DFT results

* diamond cubic Si, H–O complex (Hᵢ–Oᵢ), charge -1, Cs symmetry, local vibrational mode: the 2nd highest of 5, an asymmetric Si-O-Si stretch: DFT-r2SCAN harmonic vibrational frequency 1072 cm^-1, harmonic wavenumber for a supercell of 64 lattice sites with single-k-point sampling 1058 cm^-1, harmonic wavenumber after ¹⁶O → ¹⁸O isotopic substitution of the defect's oxygen 1024 cm^-1, ω_harm (²⁸Si → ³⁰Si at one Si 1.60 Å from defect O) 1065 cm^-1
* cyclo[CH₂CH₂CH₂CH₂CHCH] in the adsorbed state on the silicon-terminated (101̄1) facet of the hexagonal polymorph of MoSi₂: rev-vdW-DF2 (remark: this method missed its lab check) ΔE_ads (negative for stable adsorption) -1.40 eV, formation energy referenced to gas-phase CH₄ and H₂ 3.83 eV
* GaAs (F-43m) at a substitutional Zn doping level of 6.9×10²⁰ cm⁻³ (Ga-site dopant fraction x = 3.12%), periodic array of neutral dopants, at the undoped r2SCAN lattice, no spin-orbit coupling: TASK on r2SCAN geometries (remark: not checked against measurements) hole–dopant scattering potential (rms matrix element × cell volume) for states 0.55 Å⁻¹ apart and 0.27 eV from the band edge 47 eV Å³
* V_O in a-Ga-Zn-O (Ga:Zn = 1:2), 156-atom sample no. 2: DFT-r2SCAN (remark: a learned potential made the glass; not checked against measurements) arithmetic mean of the locally relaxed energies at all O sites, relative to the lowest-energy form found, at charge +2 1.96 eV, spread (standard deviation) of the site energies over all O sites in charge state +2, each locally relaxed 0.79 eV